trigonal VBr2 (space group P-3m1) / r2SCAN+U+rVV10 / E_form: -1.21 eV atom⁻¹ [observed: formation enthalpy -87.3 kcal/mol (298 K)]
monoclinic BePtSi3 (space group Cm) / r²SCAN / mass density: 6.15 g/cc / cohesion energy: 4.86 eV atom⁻¹ / total density of states (TDOS) at E_F: 0.174 per eV per atom
rhombohedral BiSn4TlBa2 (space group R-3m) / r2SCAN+rVV10, for the best-conducting or the mean polarisation / first plasmon energy E_p (best-conducting or mean polarisation): 10.87 eV
monoclinic CuI (space group C2/m) / a calculation of effective masses (r2SCAN on HSE06+D3's structure, without spin-orbit coupling) / average hole effective mass: 0.72 m_0 / electron DOS mass: 0.25 m_0 / minimum directional electron effective mass: 0.23 m_0 / m*_e along the heaviest axis: 0.29 m_0 / CB to CB+1 separation ΔE at the CBM k-point: 0.59 eV / valence-band DOS effective mass: 1.08 m_0 [observed: CuI (F-43m): hole mass 1.4 m_e (from emission band temperature shift, exciton-electron collision emission), electron mass 0.3 m_e (from emission band temperature shift, exciton-electron collision emission)]
cubic AuYBa2O6 (space group Fm-3m) / r²SCAN / mass density: 7.39 g/cc / E_compound − E_competing phases: -11 meV atom⁻¹ / cohesion energy: 5.19 eV atom⁻¹
tetragonal Sn2Tc (space group I4/m) / r²SCAN / E_form: 0.01 eV atom⁻¹
cubic RhTe2 (space group Pa-3) / r2SCAN, from the Fermi surface / direction-averaged plasma frequency: 4.01 eV
Si2TeSe3 (space group C2) / r²SCAN / V/N: 28.6 Å3/atom
NaOH (space group Pmn21) / r2SCAN, for one domain at 0 K / abs(d_33): 28.3 pC/N
trigonal BiTh2LaSb2 (space group P-3m1) / isotropic Eliashberg theory in PBEsol / superconducting T_c within the isotropic approximation to Eliashberg theory: 0.0 K
tetragonal Re2Pa (space group I41/amd) / PET-OMat, Reuss's bound at 300 K (on a structure that the potential relaxed and DFT didn't) / MLFF Reuss bound on the bulk modulus at room temperature: 209 GPa
rhombohedral KBrF2 (space group R-3m) / HSE06, of the electrons alone, at long wavelengths / linear birefringence: 0.202 / refractive index: 1.434
rhombohedral CdTi3B4 (space group R-3m) / PBEsol, harmonic / lowest zone-centre optic phonon wavenumber calculated with PBEsol (negative when imaginary): 79 cm-1 / ω_max(Γ) (PBEsol, no NAC): 915 cm-1 / lowest cell-doubling zone-boundary phonon frequency from PBEsol (imaginary frequencies given as negative): 36 cm-1 / PBEsol minimum phonon frequency ω_min (negative if imaginary, otherwise set to 0): 0 cm-1 / PBEsol highest phonon frequency ω_max: 916 cm-1 / PBEsol mean phonon frequency ⟨ω⟩: 455 cm-1
K2Cd3Tl (space group R-3m) / r2SCAN, for the best-conducting or the mean polarisation / first plasmon energy E_p (best-conducting or mean polarisation): 7.65 eV
Cs2BeH4 (space group C2/m) / r2SCAN+rVV10 / V/N: 19.2 Å3/atom
LaTeCl (space group P4/nmm), start: r²SCAN / GW (G0W0 from r2SCAN) / computed band gap: 1.62 eV
alpha-MnSe (space group Fm-3m) / r2SCAN+rVV10 / hole effective mass in the heaviest direction: 0.36 m_0 / VB1–VB2 splitting at the VBM: 0.00 eV / minimum CB to CB+1 separation ΔE_min around the CBM: 0.41 eV / minimum energy spacing between the highest and second-highest valence bands near the band edge: 0.00 eV
orthorhombic PON (space group P2221) / HSE06 / computed band gap: 6.88 eV
trigonal BaSn2B2O6 (space group P-3) / r²SCAN / V/N: 17.8 Å3/atom
ScRuSb (space group F-43m) / GGA-PBEsol / E_form: -0.52 eV atom⁻¹
cubic SnYLa3Se3 (space group Pm-3m) / r2SCAN+rVV10 / V/N: 29.1 Å3/atom
cubic TaPdCu3Te4 (space group P-43m) / r2SCAN+rVV10 / E_form: -0.16 eV atom⁻¹
Sr2NdTaO6 (space group P21/c) / r²SCAN / E_form: -3.37 eV atom⁻¹
orthorhombic BeAuSc (space group Pnma) / a learned potential, quasi-harmonic to first order, on a structure that the potential relaxed and DFT didn't / direction-averaged linear CTE at room temperature (MLIP): 10.9 ppm/°C / mean α_L (ML potential, 300–1000 K): 11.9 ppm/°C / average Grüneisen parameter at room temperature from a machine-learning potential: 1.66 / α_V K_T (300 K, ML potential): 3.87 MPa/K / lattice thermal expansion coefficient (1/a)(da/dT) at room temperature with an ML potential: 13.7 ppm/°C / b-axis CTE at room temperature (ML potential): 3.8 ppm/°C
tetragonal AlAuZn2Se4 (space group I-4) / r²SCAN / mass density: 5.93 g/cc / E_compound − E_competing phases: 72 meV atom⁻¹ / cohesion energy: 3.21 eV atom⁻¹
monoclinic RhTe3 (space group C2/m), wavelength: 633, thickness: 10 / r²SCAN / smallest eigenvalue of the plasma frequency tensor: 1.84 eV / intermediate-to-maximum principal plasma frequency ratio: 0.66 / R(633 nm): 50 % / localised surface plasmon Q factor (−ε_1/ε_2) for 633 nm light: 0.00 / color coordinate L*: 77 / a* (redness/greenness): -1
Nb2SeS3 (space group P-3m1) / r²SCAN / photon-energy span of the hyperbolic band: 0.19 eV / C*_ab: 19 / color coordinate L*: 63 / a* (redness/greenness): 5 / b* (yellowness/blueness): 18 / smallest eigenvalue of the plasma frequency tensor: 1.23 eV
Nb2BN (space group Cmcm) / PBEsol with the coupling to phonons / Sommerfeld constant γ: 4.01 mJ/(mol K²)
Sr2NiCu (space group P63/mmc) / isotropic Eliashberg theory in r2SCAN / T_c obtained from the isotropic Eliashberg equations with the r²SCAN functional: 0.0 K
rhombohedral La2GeI2 (space group R-3m) / r2SCAN, of the electrons alone / linear birefringence: 1.280 / refractive index: 3.190
hexagonal NiY2As2 (space group P63/mmc) / r²SCAN / E_form: -1.42 eV atom⁻¹
tetragonal CdPd5CsS2 (space group P4/mmm) / GGA-PBEsol / E_form: -0.54 eV atom⁻¹